r2SCAN+rVV10 gives the reaction Hf* + 4 F* + TMEDA(g) → Hf vacancy + HfF4(TMEDA)(g) (TMEDA = tetramethylethylenediamine) at a top Hf atom (originally bonded to 6 F) on HfF4 (100) (in-plane supercell area: 1.52 nm2) (remark: not checked against measurements) an overall reaction energy per atom removed of 1.49 eV. PBEsol gives rutile TiO2 with 5 Sn for Ti in 8 formula units (one quasi-random cell, stress-free, space group Imm2, the ideal rutile cell's axes a ≤ b, single domain at 0 K and fixed strain) (remark: the same calculation in r2SCAN+rVV10 missed its lab check; undoped rutile TiO2 comes out much too soft) a large-signal ε_r (E ∥ b, ±1 MV/cm) of 28.6, a change in b-axis polarization from 0 to 1 MV/cm, for the stiffer sign of the field of 2.34 μC/cm2, an energy stored per unit volume in a 1 MV/cm field along the stiffer of the ±b directions of 1.16 J/cm³, a field-induced polarization at 1 MV/cm along b in the softer sense of 2.55 μC/cm2 and a stored energy density ∫E dP from 0 to 1 MV/cm along b, on the softer side of the P–E curve of 1.30 J/cm³. rev-vdW-DF2 with HSE06 band edges predicts that a Ti interstitial defect in rhombohedral AlF3 (using elemental reference phases for the atomic chemical potentials) (remark: a lower state may be missing; an unsure finite-size correction; not checked against measurements) has an E_form (E_F at midgap) of 1.28 eV and a stable charge state q at midgap E_F of 2 e. RPBE ΔSCF on r2SCAN+rVV10 geometries predicts that an As atom (bonded to 3 H, and to Rh of the surface) of intact adsorbed AsH3 on clean Rh(111) (adsorbed at a surface density of 1.01 × 10¹⁴ per cm²) (remark: not checked against measurements; at best metastable, as a reacted form is lower) has a XPS chemical shift of As 3d5/2 vs. As bonded to 3 H in AsH3(g) (adsorbate-free surface work function added) of -1.47 eV. r2SCAN on r2SCAN+rVV10 geometries gives a C atom (bonded to 2 H and C) of gaseous propene (single molecule in vacuum) a ground-state q_Bader(C) of 0.07 e and a Bader charge of C with the core hole (hole charge included) of -1.22 e. transition-state theory on rev-vdW-DF2//r2SCAN+rVV10 predicts that the reaction WF6 → WF5* + F* at a full inhibitor layer of acetic acid (bound by AcOH + OH* → C2H3O2* + H2O; 5.4 per nm²) on amorphous Al2O3 with 7.2 OH/nm² (surface cell area 1.11 nm², p = 10 Pa) (remark: not checked against measurements; from a constrained structure, not a true saddle; one patch of a glass that a learned potential made; the reference layer relaxed to a lower form; the slab has a lower form; with estimated vibrations) has a log10 of the first-order rate constant for reaction of the adsorbed species, in s⁻¹, at 400 °C of -0.8. harmonic transition-state theory on rev-vdW-DF2 predicts that the reaction Cu(Me-amd)* + H* → Cu* + HMe-amd* on Al-terminated θ-CuAl2(001) (HMe-amd: N,N'-dimethylacetamidine, Me-amd: N,N'-dimethylacetamidinate) (remark: this method missed its lab check on barriers; the surface itself rearranges; only an estimate, as no saddle converged) has a log₁₀(k_1/s⁻¹), forward step, per site with θ = 1 for each adsorbed reactant, T = 200 °C of 0.4, a log₁₀(k_1/s⁻¹), forward step, per site with θ = 1 for each adsorbed reactant, T = 300 °C of 2.5, a log₁₀(k_1/s⁻¹), forward step, per site with θ = 1 for each adsorbed reactant, T = 400 °C of 3.9 and a common logarithm of the rate constant of the back reaction in s⁻¹ per site, at 300 °C and unit coverages of 4.2. transition-state theory on rev-vdW-DF2//r2SCAN+rVV10 gives the reaction Ru(EtCp)2 → C14H17Ru* + H* (by C-H scission; Ru(EtCp)2 = bis(ethylcyclopentadienyl)ruthenium) at a full inhibitor layer of butylphosphonic acid (bound by BuPO3H2 → PC4H10O3* + ½ H2; 5.4 per nm²) on clean W(110) (surface cell area 1.48 nm², p = 10 Pa) (remark: not checked against measurements; a structure isn't fully relaxed; from a constrained structure, not a true saddle; the final products' energy is unknown; the inhibitors move aside, over an unknown barrier; with estimated vibrations) a log10 of the net turnover frequency in s⁻¹ at 150 °C, neglecting competing reactions of -70.3, a log10 of the net turnover frequency in s⁻¹ at 250 °C, neglecting competing reactions of -57.3 and a log10 of the net turnover frequency in s⁻¹ at 350 °C, neglecting competing reactions of -48.3. rev-vdW-DF2//r2SCAN+rVV10 gives the reaction F(g) → F(surface) on TiN(111), with a full layer of O in the places of the next N, after adsorbing 12.9 F per nm² (in-plane supercell area: 0.93 nm2) (remark: not checked against measurements; a rebuilt layer, which a real surface needn't reach) a coverage-averaged reaction energy, 0 → this coverage of -4.57 eV. transition-state theory on optB88-vdW//r2SCAN+rVV10 predicts that (1-ethyl-1,4-cyclohexadiene)(ethylbenzene)ruthenium adsorbed on a full inhibitor layer of acetic acid (bound by AcOH → C2H3O2* + ½ H2; 7.6 per nm²) on bare Ru(0001) (1.57 nm² cell) (remark: not checked against measurements; with estimated vibrations) has a log10[k_des,mol (s⁻¹)] at 150 °C of 12.3. rev-vdW-DF2 gives decomposition of surface-bound Ta(CH3O) to Ta* and CH3O* on Si-terminated TaSi2 (10-12) (remark: this method missed its lab check; the saddle has no imaginary mode on a rigid slab; the barrier may be too low, as DFT didn't follow the whole path) a barrier height from the adsorbed reactant to the transition state of 1.83 eV. HSE06-D3(BJ)//r2SCAN+rVV10 gives the reaction [C2H6N]* + HfCl4 → Cl* + [C2H6N]HfCl3* at a full inhibitor layer of (dimethylamino)trimethylsilane (bound by SiMe3(NMe2) → SiC3H9* + C2H6N*; 0.8 per nm²) on pristine amorphous HfO2 (1.19 nm² periodic slab model) (remark: not checked against measurements; one patch of a glass that a learned potential made; other bonds change too) a reaction energy including product desorption, relative to the separated reactants of -0.28 eV.